Simulation summary

Q: What does r²SCAN give for a Zn atom (bonded to 4 O; 3.97 Å from the defect) at an O vacancy holding one H (charge -1; as H on metal; the missing O was bonded to 2 In and 2 Zn; nearest metals Zn at 1.8 Å, In at 2.0 Å, Zn at 2.3 Å, In at 2.7 Å and In at 3.7 Å) in amorphous In-Ga-Zn oxide (In:Ga:Zn = 5:1:6) (remark: such values missed their lab check; a learned potential made the glass; it may ionize in a larger cell; metals trap two of the electrons, and in HSE06 such forms are almost never as stable as charge +1)?
A: The electric quadrupole interaction constant C_Q(⁶⁷Zn) is -22.5 MHz and the electric field gradient asymmetry parameter is 0.45.

Task: estimate the PBE0-D3(BJ) result for the gas-phase reaction ZnMe2(py) → ZnMe2 + pyridine (py: pyridine) (remark: not checked against measurements).
Answer: BDE_298 37.4 kJ mol⁻¹ and entropy of reaction, ΔS_rxn (T = 298 K, P = 1 bar) 148 J/(mol K)